Computed values

Q: What does DFT (r2SCAN) give for an In atom (bonded to 6 O; 3.30 Å from the defect) at interstitial H (charge +1; as a hydroxyl; nearest metals In at 2.6 Å, In at 2.6 Å, Zn at 2.8 Å, Ga at 3.0 Å and Ga at 3.0 Å) in amorphous InGaZnO4 of low density (5.53 g/cm³) (remark: such values missed their lab check, which had only other elements; a learned potential made the glass)?
A: The ¹¹⁵In nuclear quadrupole coupling constant (C_Q) is -218 MHz and the electric-field-gradient (EFG) asymmetry η is 0.40.